| formula | space group | theory | theoretical energy band gap [eV] |
|---|---|---|---|
| triclinic copper(II) chloride (CuCl₂) | P1̄, triclinic | HSE06 hybrid DFT | 2.40 |
| MgAlCrO₄ spinel | Imma, orthorhombic | r2SCAN meta-GGA | 3.18 |